DFT results

crystal; space group; case; theory; energy of defect formation with the Fermi level at the gap centre [eV]
AlCuP₂Se₆; R3; substitutional Br impurity at the Se site (BrSe), site 9b at 0.01 0.35 0.15, in the growth that favours it most; r²SCAN+rVV10 with HSE06 band edges; 1.34